1. m-hafnium dioxide, Nb substituting for Hf adjacent to S substituting for O (Nb_Hf–S_O), charge +1, on the O site with 3 Hf at 2.04 to 2.14 Å, atom: S with 1 Nb at 2.32 Å, 4 Hf at 2.41 to 3.19 Å and 9 O at 2.64 to 2.99 Å, part of the defect: PBEsol ΔSCF on r²SCAN geometries (remark: such values missed their lab check, which had only other elements) S 2p core-level binding energy shift relative to substitutional S on the O site in charge state 0 0.46 eV